Simulation summary

Task: estimate the r²SCAN+U result for orthorhombic lithium magnesium fluoride Li2MgF4 (No. 65) (NSP calculation).
Answer: mass density 2.68 g/cm³

Task: estimate the DFT-r2SCAN result for tetragonal copper gallium chloride CuGaCl4 (No. 112).
Answer: net magnetic moment μ 0.0 μB/atom

Task: estimate the DFT-r2SCAN result for cubic calcium magnesium osmium hydride CaMgOsH6 (No. 216).
Answer: calculated VBM–CBM gap 3.4 eV

Task: estimate the DFT-PBE result for tetragonal Sc-Zr-Hg compound ScZrHg (No. 107).
Answer: net magnetic moment μ 0.0 μB/atom

Task: estimate the DFT-r2SCAN result for tetragonal La2O4TeTh (No. 123).
Answer: high-frequency dielectric constant ε_∞ (r2SCAN) 5.73

Task: estimate the DFT-HSE06 result for CuAlTe2 (P-4m2).
Answer: cell volume per atom 28 Å³ per atom

Task: estimate the r²SCAN with spin-orbit coupling result for tetragonal lithium mercury tin telluride Li2HgSnTe4 (No. 82).
Answer: energy separation between the valence-band maximum and the split-off band in r2SCAN 0.794 eV, r2SCAN spin splitting at the valence band maximum 1 meV, Rashba parameter at the VBM (r2SCAN) 0.09 eV Å, uniaxial share of the spin texture around the valence band maximum, calculated with r2SCAN 50 % and r2SCAN overall share of valence-band-edge spins along a single axis 50 %

Task: estimate the DFT-r2SCAN result for tetragonal lead bismuth oxybromide (No. 107).
Answer: cell volume per atom 21 Å³ per atom

Q: What does the Bethe-Salpeter equation (on r²SCAN's bands) give for triclinic F5Hg2OTa (No. 1)?
A: The BSE binding energy of the lowest singlet exciton is 0.939 eV, the energy offset ΔE of the lowest optically bright exciton from the lowest singlet state is 0.000 meV, the energy of the first non-dark singlet exciton relative to the lowest singlet is 0.000 meV, the total oscillator strength of the first bright excitonic transition is 4.75 per nm³, the oscillator strength of the first bright exciton along its strongest polarization direction is 14.2 per nm³ and the E(S_1) − E(T_1) is 846.4 meV.

Q: What does r²SCAN+rVV10 give for monoclinic F6NbO2W (No. 8)?
A: The mass density is 4.78 g/cm³, the signed distance to the hull of all other phases (positive above) is 100 meV per atom, the atomization energy per atom is 5.52 eV atom⁻¹ and the D(E_F) is 0.15 per eV per atom.

Q: What does DFT-PBEsol give for rhombohedral Pd-Be compound Pd7Be (No. 146)?
A: The smallest unscreened plasma frequency for any polarisation direction is 2.01 eV, the free-carrier plasma frequency along the direction where it is highest is 2.03 eV, the root mean square Fermi velocity is 1.22 10⁵ m/s, the bulk resistivity times mean free path, ρ_0λ is 17.5 10⁻¹⁶ Ω m², the ρ_0λ along the optimal transport axis is 16.4 10⁻¹⁶ Ω m² and the ρλ along the worst axis is 18.1 10⁻¹⁶ Ω m².

Task: estimate the DFT-r2SCAN result for monoclinic LiN2NaO6 (No. 7).
Answer: low-frequency dielectric constant 8